Calculated properties

| crystal | space group | case | functional | result |
|---|---|---|---|---|
| LiNbO2 | P63/mmc | [0001] axis strained uniaxially by -1.2% | PBE | calculated band gap 1.6 eV |
| Au4N3Br3 | C2 | - | PBE | calculated band gap 0.0 eV |
| GaAs | P63/mmc | - | PBEsol | lowest optical phonon at the zone centre (negative if imaginary) 91.89 cm⁻¹ |
| wurtzite GaN | - | at 10 gigapascals | LDA | lowest optical phonon at the zone centre (negative if imaginary) 131.9 cm⁻¹ |